1. beta-V2O5, -1% biaxial strain in the (001) plane: MS-PBEl theoretical band gap Eg 1.83 eV [measured: unstrained V2O5 (Pmmn): band gap = 2.34 eV]
2. C2H10N2OS3W (P21/c): MN12-SX theoretical band gap Eg 3.53 eV
3. SiTe (C2, #5), +0.5% uniaxial strain along [100]: HSE06+D3 theoretical band gap Eg 0.80 eV [measured: unstrained SiTe (amorphous): optical gap = 1.24 eV (mobility edge to mobility edge transition, pump-probe reflectivity)]
4. Co3CuAl4 (P3m1, #156): hybrid DFT (HSE06) theoretical band gap Eg 0.00 eV
5. Ba2MgB2O6 (R-3m, #166): DFT (PBEsol) theoretical band gap Eg 4.79 eV
6. C56H62Si2 (P-1): DD-r²SCANH theoretical band gap Eg 2.65 eV
7. Nb2Cu3Al (P63/mmc, #194): DFT (r2SCAN) theoretical band gap Eg 0.00 eV
8. MgLaIrGe2 (I-4m2): HSEsol theoretical band gap Eg 0.00 eV
9. ScTiHf2Pd12 (I4/mmm, #139), -1.5% uniaxial strain along [100]: SOGGA theoretical band gap Eg 0.00 eV
10. Kr (Fm-3m, #225), at 6 GPa: HISS theoretical band gap Eg 9.77 eV [measured: Kr (solid, Fm-3m) at ambient pressure: band gap = 11.6 eV (single crystal)]
11. SrY2H8 (P4/mmm, #123): DFT (PBEsol) theoretical band gap Eg 0.00 eV
12. YPd2Al (P63/mmc, #194), -1% biaxial strain in the (0001) plane: r²SCAN-L theoretical band gap Eg 0.00 eV
13. PtCu2Al3 (P-3m1, #164): hybrid DFT (HSE06) theoretical band gap Eg 0.00 eV
14. C3H8ClNO4 (P21/c, #14), at 4 GPa: SCAN+rVV10 theoretical band gap Eg 6.97 eV
15. Mg2GdNi9 (R-3m, #166): LDA (VWN) theoretical band gap Eg 0.00 eV
16. Ta2HfC (P63/mmc), at 15 GPa: HSEsol theoretical band gap Eg 0.00 eV
17. CuBiO2 (Pma2): B3PW91 theoretical band gap Eg 2.17 eV
18. PbPo (F-43m, #216): PBEsol0 theoretical band gap Eg 1.01 eV
19. HfTi2PdNi3P4 (Pm, #6), +1% biaxial strain in the (001) plane: hybrid DFT (HSE06) theoretical band gap Eg 0.00 eV
20. ZrTa2Fe3 (P4/mmm, #123), spins alternating (110) planes: r²SCAN+SOC theoretical band gap Eg 0.00 eV
21. antiperovskite Sc3InN (Pm-3m), at 1.5 GPa: WC theoretical band gap Eg 0.00 eV
22. MgScNO (Pbcm, #57): DSH theoretical band gap Eg 3.64 eV
23. TaCuSi (P63/mmc, #194), on the lattice of HfCuSi: optB86b-vdW theoretical band gap Eg 0.00 eV
24. BeCd3Se2Te2 (Pmm2, #25), on the lattice of BeZn3Se2Te2: r²SCAN0 theoretical band gap Eg 3.01 eV
25. InGa5Te3Se3 (Cm, #8), +1% biaxial strain in the (001) plane: DFT (r2SCAN) theoretical band gap Eg 1.33 eV
26. La3TiSb5 (P63/mcm, #193), -3% uniaxial strain along [11-20]: vdW-DF2 theoretical band gap Eg 0.00 eV
27. Cs3RbOI2 (Immm, #71): DFT-LDA theoretical band gap Eg 0.74 eV
28. CoPSe (P21/c, #14), at 3 GPa: HSEsol theoretical band gap Eg 0.85 eV
29. Ti2Co2SiGe (P21/m), at 8 GPa: DFT (PBEsol) theoretical band gap Eg 0.00 eV
30. BiSbSeTe2 (C2, #5), at 3 GPa: AM05 theoretical band gap Eg 0.00 eV
31. C3H5AuFAs (P21/m, #11): HSE06+D3(BJ) theoretical band gap Eg 0.00 eV
32. In2GaAlN4 (Imm2, #44), +1% biaxial strain in the (001) plane: DFT-LDA theoretical band gap Eg 0.40 eV